Calculated properties

| compound | space group | theory | remark | result | experiment |
|---|---|---|---|---|---|
| LiMg2CoMn2O8 | P43212 | r2SCAN+U | - | volume 10 Å³ per atom | - |
| HfMnNiZn2Ge4 | Amm2 | DFT (r2SCAN) | the magnetic order is undecided | net magnetic moment 0.4 μB per atom | - |
| YMn2O4 | R3m | DFT (r2SCAN) | - | largest atomic moment 3.92 μB; magnetisation 0.00 T; lead of parallel spins over the best other order -46.6 meV per magnetic atom | - |
| SrGdMnRhO6 | Pc | r2SCAN+U | - | shear modulus 83 GPa; Young's modulus 215 GPa | - |
| GdFeO3-type LaTiO3 | - | hybrid DFT (HSE06) | - | calculated band gap 1.9 eV | band gap 0.2 eV (orthorhombic perovskite, Pbnm) |
| GaMo3O6 | P-1 | DFT (r2SCAN) | - | net magnetic moment 0.0 μB per atom | - |
| Re3C | P63/mmc | DFT (r2SCAN) | - | formation energy 0.0 eV per atom | - |
| LiBr | F-43m | r2SCAN+rVV10 | - | formation energy -1.7 eV per atom | LiBr (NaCl type, Fm-3m): formation enthalpy -83.9 kcal/mol (298 K) |
| UReO6 | Pc | r2SCAN+rVV10 | - | calculated band gap 1.1 eV | - |
| Ge3MoO8 | C2/m | DFT (r2SCAN) | - | bulk modulus 251 GPa | - |
| NaBaAlWO6 | P42/mmc | DFT (r2SCAN) | - | net magnetic moment 0.0 μB per atom | - |
| Ti2VRu6SnGe2 | I4/mmm | DFT (PBEsol) | - | bulk modulus 246 GPa | - |